Computed values

Within HISS, Si_Hf in ordered Hf₀.₅Zr₀.₅O₂ (Pc) (total magnetic moment 0 μB for q = 0 and 1 μB for q = -1, metastable configuration at q = -1) (remark: it has rearranged away from the named sites; such values missed their lab check) is found to have an optical ionization energy (vertical) for electron detrapping from charge -1 of 1.62 eV.